At the mBEEF level, LaAgAu3 [Imm2] (remark: doubtful: the cell and its end members may not have kept one structure) shows an energy of mixing from LaAu4 and LaAg4 in the I4/mmm structure of -27.90 meV/atom.